Calculated properties

crystal; symmetry; system; functional; remark; result
a-HfO2/a-InGaZnO4 stack; -; "added O atom (bonded to 3 Hf at 2.03 to 2.28 Å; 5.7 Å into the amorphous HfO2 from the interface) at interstitial O (charge -2; 5.8 Å into the amorphous HfO2 from the interface) in a stack"; HSE06 ΔSCF; "atoms' shifts narrowly missed their lab check; one small model of the interface; includes a wider rearrangement of the stack; atoms move off their sites"; O 1s core-electron binding energy shift (ΔCEBE), zeroed at the interior average of the amorphous HfO2 film without the defect -0.50 eV
rutile (titania); -; substitutional Hg impurity at the Ti site, charge -2, atom: O with 2 Ti at 1.86 to 1.87 Å and 1 Hg at 2.14 Å, 2.1 Å from the defect; r2SCAN ΔSCF; such values missed their lab check; "O 1s BE shift vs. pristine crystal 0.10 eV; initial-state contribution to the O 1s core-level shift relative to the perfect crystal 0.16 eV; ΔE_B(O 1s) due to final-state effects (vs. the pristine host) -0.06 eV"
zircon (ZrSiO4); -; substitutional La impurity at the Zr site paired with the O vacancy, charge +1, atom: O with 2 Si at 1.65 to 1.75 Å and 1 Zr at 2.33 Å, 4.2 Å from the defect; r2SCAN ΔSCF; such values missed their lab check; "O 1s BE shift vs. pristine crystal 1.63 eV; initial-state contribution to the O 1s core-level shift relative to the perfect crystal 1.35 eV; ΔE_B(O 1s) due to final-state effects (vs. the pristine host) 0.28 eV"
amorphous 1:3:6 indium-gallium-zinc oxide; -; "O atom (of a hydroxyl; neighbours Zn at 1.96 Å (which has 4 O), In at 2.03 Å (4 O); H at 0.993 Å; 0.99 Å from the defect) at interstitial H (charge +1; as a hydroxyl; nearest metals Zn at 2.5 Å, Ga at 2.7 Å, In at 2.8 Å, Zn at 3.0 Å and Zn at 3.1 Å)"; LAK ΔSCF on r2SCAN geometries; "a learned potential made the glass; without the cell's charged background, about 0.2 eV higher per unit of positive charge"; O 1s XPS binding energy shift vs. the mean over O atoms in the defect-free film 1.01 eV
amorphous 1:4:1 indium-gallium-zinc oxide; -; O atom (neighbours Ga at 1.84 Å (which has 4 O), Ga at 1.89 Å (4 O), Zn at 1.96 Å (4 O)), quenched structure 7, no defects; HSE06 ΔSCF on r2SCAN geometries; "not checked against measurements; a learned potential made the glass"; O 1s XPS binding energy shift vs. the mean over O atoms in the defect-free film 0.16 eV
amorphous 2:1:1 indium-gallium-zinc oxide; -; "hydroxyl's O at interstitial H (charge -1; with two electrons trapped on metals)"; r2SCAN ΔSCF; "a learned potential made the glass; without the cell's charged background, about 0.2 eV higher per unit of positive charge; most sites may ionize in a larger cell; some sites aren't minima in HSE06; most sites include a lasting rearrangement of the glass; most sites are probably less stable than at charge +1"; "mean O 1s binding energy of the 4 sites bound to 1 In, 1 Ga and 1 Zn minus that of all O atoms in the defect-free film 1.84 eV; O 1s core-level binding energy shift relative to the O average in the defect-free film, averaged over the 4 sites bonded to 1 In and 2 Zn 0.72 eV"
clean AlN(10-10) surface; -; "O atom (bonded to C, and to Al of the surface; O-C 1.33 Å, O-surface Al 1.77 Å; one of 2 alike) of intact adsorbed Mo(CO)6, at a coverage of 1.08/nm²"; r2SCAN ΔSCF on r2SCAN+rVV10 geometries; "not checked against measurements; a bond of the surface opens"; "core-level O 1s binding-energy shift relative to O bonded to C in gaseous hexacarbonylmolybdenum -3.80 eV; initial-state part of the O 1s shift (relative to O bonded to C in gaseous hexacarbonylmolybdenum) -2.72 eV; final-state (screening) part of the O 1s shift (relative to O bonded to C in gaseous hexacarbonylmolybdenum) -1.08 eV"
amorphous In-Zn oxide (In:Zn = 2:1); -; O atom (neighbours Zn at 2.12 Å (which has 4 O), In at 2.12 Å (6 O), In at 2.19 Å (6 O), In at 2.30 Å (6 O)), defect-free, quenched sample 6; r2SCAN ΔSCF; "not checked against measurements; a learned potential made the glass"; O 1s XPS binding energy shift vs. the mean over O atoms in the defect-free film -0.26 eV
α-Al2O3; R-3c; La on Al's site next to Zr on Al's site, charge +1, atom: O with 3 Al at 1.85 to 2.02 Å and 1 Zr at 2.01 Å, 2.0 Å from the defect; HSE06 ΔSCF on r2SCAN geometries; such values missed their lab check; O 1s BE shift vs. pristine crystal 0.44 eV
amorphous In-Ga oxide (In:Ga = 2:1); -; "O atom (of a hydroxyl; neighbours In at 2.09 Å (which has 4 O), In at 2.35 Å (7 O), In at 2.53 Å (6 O); H at 0.974 Å; 0.97 Å from the defect) at interstitial H (charge -1; as a hydroxyl; nearest metals Ga at 2.3 Å, In at 2.4 Å, In at 2.5 Å, In at 2.7 Å and In at 2.8 Å)"; HSE06 ΔSCF on r2SCAN geometries; "a learned potential made the glass; it may ionize in a larger cell; metals trap two of the electrons, and in HSE06 such forms are almost never as stable as charge +1; without the cell's charged background, about 0.2 eV higher per unit of positive charge"; O 1s XPS binding energy shift vs. the mean over O atoms in the defect-free film 0.82 eV
amorphous In-Zn mixed oxide with a molar In-to-Zn ratio of 1:5; -; "O atom (neighbours Zn at 1.91 Å (which has 3 O), Zn at 2.07 Å (4 O), Zn at 2.14 Å (4 O), In at 2.14 Å (5 O); 2.35 Å from the defect) at an O vacancy (charge +2; the missing O was bonded to 1 In and 3 Zn; nearest metals Zn at 1.7 Å, Zn at 1.9 Å, Zn at 2.5 Å, In at 2.7 Å and Zn at 3.3 Å)"; HSE06 ΔSCF on r2SCAN geometries; "not checked against measurements; a learned potential made the glass; includes a lasting rearrangement of the glass; without the cell's charged background, about 0.2 eV higher per unit of positive charge"; O 1s XPS binding energy shift vs. the mean over O atoms in the defect-free film 0.83 eV
bixbyite yttria; -; substitutional Hf impurity at the Y site paired with a native O interstitial, charge -1, on the Y site with 6 O at 2.25 to 2.33 Å, atom: O with 1 Hf at 2.06 Å, 3 Y at 2.26 to 2.29 Å and 4 O at 2.50 to 2.66 Å, part of the defect; HSE06 ΔSCF on r2SCAN geometries; such values missed their lab check; O 1s BE shift vs. pristine crystal -0.76 eV